Computed values

Crystal  Space group  System  Functional  Remark  Result
Br substituting for one Ni atom at a depth of 0.2 Å in Al/Ni-terminated NiAl(110)  -  Br relaxes off the site  RPBE on rescaled rev-vdW-DF2 geometries  the same calculation in rev-vdW-DF2 missed its lab check on pure metals  substitution energy with Br referenced to HBr(g) − ½ H2(g) and Ni to ferromagnetic bulk Ni -0.10 eV; segregation energy relative to the equivalent site 4.2 Å below the surface (negative if this site is favored) -5.37 eV
bare GaN(10-10)  -  ordered monolayer of the thiol C8H18S (R-SH → RS* + H*, R = octyl, H* on a surface anion), 4.06 molecules per nm², 2 per cell  rev-vdW-DF2  -  no. of gauche bonds in tails 0 per cell; mean number of surface anchoring bonds 1.5 per molecule; bond length ⟨r(S_mol–Ga_surf)⟩ 2.42 Å
glassy InGaZnO4  -  O atom (bonded to 1 In, 1 Ga and 2 Zn; 3.68 Å from the defect) at interstitial H (charge +1; as a hydroxyl; nearest metals Zn at 2.2 Å, Zn at 2.4 Å, Zn at 2.7 Å, In at 2.7 Å and In at 2.9 Å)  LAK on r²SCAN geometries  such values missed their lab check; a learned potential made the glass  oxygen-17 quadrupolar coupling C_Q 1.12 MHz
free-standing β-Ga2O3 (-201) slab (C2/m phase) with 6 cation layers  -  indexed on a 12.2 × 3.0 × 5.8 Å cell, 2×1 cell, with 6 H2O taken up on each face per 45 Å² cell  r²SCAN+rVV10  not checked against measurements  surface relaxation of the metal-layer spacing d_1,2 compared with the bulk crystal (first layer outermost, mean of both surfaces) -0.6 %; surface relaxation of the metal-layer spacing d_2,3 compared with the bulk crystal (first layer outermost, mean of both surfaces) 0.7 %; surface relaxation of the metal-layer spacing d_3,4 compared with the bulk crystal (first layer outermost, mean of both surfaces) 0.0 %
elementary step CH3N(C)CH2CH(CH2)O* + * → CH3N(C)CH2CHCH2* + O* on Ni(111)  -  -  optB88-vdW//rev-vdW-DF2  not checked against measurements  reaction energy with each species adsorbed separately -0.65 eV
gaseous TaOF  -  name: fluorooxotantalum  binary-encounter-Bethe (BEB) theory on Hartree-Fock orbitals with an ωB97M-V threshold  not checked against measurements; Hartree-Fock's electronic state may differ from DFT's; spin-contaminated  σ_ion (total, electron impact, 70 eV) 6.79 Å²; σ_ion (total, electron impact, 100 eV) 6.79 Å²; σ_ion (total, electron impact, 200 eV) 5.71 Å²; σ_ion (total, electron impact, 500 eV) 3.55 Å²; σ_ion (total, electron impact, 1000 eV) 2.21 Å²
GaAl7N8  Cm  Si on N's site, an ordered alloy, on the 2a site with 3 Al + 1 Ga neighbours at a mean 1.91 Å  r²SCAN with HSE06 band edges + a polaron self-interaction correction  may be too deep; the host's gap may be too narrow; this method missed its lab check  transition level ε(0/-1) measured from the VBM 2.92 eV; transition level ε(0/-1) measured down from the CBM 2.31 eV
O atom loss on electron ionization of gaseous Ti(O)H2 leaving a rearranged TiH2⁺ cation and 2 free electrons  -  -  PBE0-D3(BJ)//ωB97X-D3(BJ)  not checked against measurements  reaction threshold energy from thermochemistry at 0 K 13.57 eV
electron-impact ion-pair formation from gas-phase GeHF2Cl giving GeHF2⁺ and Cl⁻  -  -  ωB97M-V//ωB97X-D3(BJ)  not checked against measurements  reaction threshold energy from thermochemistry at 0 K 9.46 eV
amorphous 2:2:1 indium-gallium-zinc oxide  -  O atom (bonded to 1 In and 2 Ga at 1.82 to 2.13 Å), defect-free, quenched sample 8  r²SCAN with semicore states  such values missed their lab check; a learned potential made the glass  oxygen-17 quadrupolar coupling C_Q 5.27 MHz
gas-phase elimination of an atomic bromine anion from GeF2Br2⁻ to leave GeF2Br  -  -  ωB97M-V//ωB97X-D3(BJ)  not checked against measurements  E_diss at 0 K 2.08 eV
Rh_Mo point defect in suspended monolayer 2H-MoS2  -  -  r²SCAN+rVV10  -  lowest-energy charge state for a mid-gap Fermi level 0.00 e
the reaction AlI* → Al* + I* on Mo(111)  -  -  RPBE//rev-vdW-DF2  this method puts whole depositions too far uphill  reaction energy with each species adsorbed separately -0.56 eV
orthorhombic AlCu3  #59  randomly placed Cu atoms on Al sites, 6.2 per 100 lattice sites, or 25% of the Al sites  PBEsol  -  typical dNN(Al–Al) 3.61 Å; typical separation of Al from its nearest Cu neighbour 2.55 Å; typical dNN(Cu–Cu) 2.53 Å
3C-SiC  F-43m  I on C's site, charge +3  PBEsol  from a small supercell, whose images affect the defect strongly  I–Si distance to the 4 nearest Si neighbors 2.40 Å; stretching force constant between iodine and each of its 4 nearest silicon atoms 10.6 eV/Å²
gas-phase reaction CuCl(PMe3) → CuCl + PMe3  -  -  a collision-limit estimate on ωB97M(2)//PBE0-D3(BJ)  not checked against measurements  log10 of the upper limit to the high-pressure-limit rate constant (s⁻¹) at 200 °C -8.9; log10 of the upper limit to the high-pressure-limit rate constant (s⁻¹) at 300 °C -4.3; log10 of the upper limit to the high-pressure-limit rate constant (s⁻¹) at 400 °C -1.0
InAs (F-43m) at a substitutional Si doping level of 6.6×10²⁰ cm⁻³ (In-site dopant fraction x = 3.7%)  -  periodic array of neutral dopants, at the undoped r2SCAN+rVV10 lattice, no spin-orbit coupling  HSE06 on r²SCAN geometries  not checked against measurements  scattering potential of the dopant for conduction electrons (product of cell volume and r.m.s. matrix element, wave vector change 0.60 Å⁻¹, 1.21 eV from the band edge) 260 eV Å³
gas-phase reaction Zr(CH3O)(MeCp)2(CH3) → Zr(MeCp)2(CH3) + CH3O  -  -  PBE0-D3(BJ)  not checked against measurements  ΔHr(T = 298 K) 403.1 kJ/mol; entropy of reaction at 298 K and 1 bar 185 J/(mol K)
Ir_6/CH3–Si(111) (one CH3 on each top-layer Si atom)  -  unreacted with the surface  HSE06+D3(BJ)//r²SCAN+rVV10  the same calculation in r2SCAN+rVV10 missed its lab check; may include a change of the surface itself; a larger cell may hold a lower, longer shape; rests on an intact structure that is metastable against reacting with the surface; the flat form isn't level  energy of the heaped or upright form less the flat-lying form -1.09 eV
W60N15O25 as a non-crystalline solid  -  melt-quenched  PBEsol  its elements have begun to separate, so it may depend on the cell's size; a learned potential made the glass  dens. 14.7 g/cc
monoclinic HfO2  -  Ru at the Hf position (Ru_Hf), charge -3, spin 1/2, about C1 symmetry, nucleus: Hf with 7 O at 2.07 to 2.33 Å and 1 Ru at 2.67 Å, 2.67 Å from the atom with the most spin  r²SCAN on HSE06 geometries  this charge is never the stable one  local spin population from Voronoi analysis -0.016 electrons
the Si vacancy on Hf/Si-terminated C49 HfSi2(001)  -  ideal cut  PBEsol  not checked against measurements; this ideal face wouldn't be stable in equilibrium  effective formation energy at 300 °C relative to the stoichiometric bulk crystal 1.05 eV
beta-N4Si3  -  vacancy-C pair (V_N–C_Si), charge -2, spin 1/2, on the N site with 3 Si at a mean 1.74 Å, about C1 symmetry, nucleus: N with 1 C at 1.47 Å and 2 Si at 1.74 to 1.76 Å, 1.47 Å from the atom with the most spin  HSE06  -  ¹⁴N Fermi contact hyperfine constant -3.28 MHz; b(¹⁴N) in A∥ = a + 2b 2.89 MHz; ¹⁴N nuclear quadrupole coupling constant -3.17 MHz; asymmetry parameter η 0.77; local spin population from Voronoi analysis 0.058 electrons; s-orbital spin population in the atom's PAW sphere -0.001 electrons
the gas-phase reaction Hf(OMe)3(OiPr) → HfH(OMe)3 + Me2CO  -  -  ωB97M(2)//PBE0-D3(BJ)  not checked against measurements  298 K reaction enthalpy 210.9 kJ/mol
*HCOOH → *CHOH + *O on CH2CHCH2*-precovered Rh(111), 3.0 CH2CHCH2* nm⁻²  -  1.01 nm² cell  rev-vdW-DF2  not checked against measurements  reaction energy with each species adsorbed separately 0.09 eV
FeSi-type RuSi  -  interstitial Fe (Fe_i)  DD-RSH-CAM  a lower state may be missing; this method missed its lab check  maximum stable charge state, q_max 1 e; minimum stable charge state -1 e
gas-phase dissociative electron attachment e⁻ + Cl2 → Cl⁻ + Cl  -  parent molecule: chlorine  r²SCAN-D4//ωB97X-D3(BJ)  not checked against measurements  reaction threshold energy from thermochemistry at 0 K -1.10 eV
gaseous vinyltrimethylsilane (SiMe3(vinyl))  -  C atom (bonded to 3 H and Si; one of 3 alike), isolated molecule  HSE06 ΔSCF on r²SCAN+rVV10 geometries  -  vacuum-referenced C 1s core-level binding energy calibrated against one experimental peak 289.75 eV; C 1s XPS peak shift in binding energy, referenced to C with 4 bonded H neighbours in CH4 vapour -1.09 eV
zincblende Al0.67Sc0.33N with 18.8% Hf and 6.25% charge-compensating vacancies on the cation sublattice  -  stress-free, one quasi-random Al20Sc16Hf9N48 cell  r²SCAN+rVV10  -  Sc effective coordination number 3.9; mean bond length at Sc sites 2.084 Å; Al effective coordination number 4.0; mean bond length at Al sites 1.915 Å; Hf effective coordination number 4.1; mean bond length at Hf sites 2.061 Å
Ni_3 supported on hydroxylated α-Al2O3 (0001) with 15.3 bridging OH/nm²  -  lowest form found, unreacted with the surface  PBEsol  the same calculation in r2SCAN+rVV10 missed its lab check  Eb = [n E_adatom/slab − E_cluster/slab − (n − 1) E_slab]/n 1.25 eV; energy per metal atom referenced to the bulk phase of the metal 2.72 eV; average binding energy per atom of the supported cluster, free-atom reference (positive = bound) 2.74 eV
N dangling bond (backed by two Si) near the interface of Si3N4 on Si(001)  -  3.3 Å into the amorphous Si3N4 from interface 1, total charge 0, reaction: N• + H2 → N-H + H  r2SCAN  one path at one site in one model; an end point may not be fully relaxed; more than one step, with one saddle converged; the path dips below its start; the start differs between HSE06 and r2SCAN; only H's modes are counted; not checked against measurements  zero-point energy correction to the forward activation energy, with hydrogen -0.134 eV; forward-barrier shift from zero-point motion with deuterium -0.095 eV; zero-point shift of the backward barrier, protium -0.101 eV; zero-point shift of the backward barrier, ²H -0.072 eV; ZPE correction to ΔE_rxn with ordinary hydrogen (protium) -0.033 eV; zero-point vibrational energy (ZPVE) correction to the energy of reaction, deuterium case -0.023 eV
gaseous MgCl(SMe)  -  name: chloro(methanethiolato)magnesium  binary-encounter-Bethe (BEB) theory on Hartree-Fock orbitals with an ωB97M-V threshold  not checked against measurements  σ_ion (total, electron impact, 70 eV) 12.6 Å²; σ_ion (total, electron impact, 100 eV) 11.8 Å²; σ_ion (total, electron impact, 200 eV) 8.85 Å²; σ_ion (total, electron impact, 500 eV) 4.97 Å²; σ_ion (total, electron impact, 1000 eV) 2.95 Å²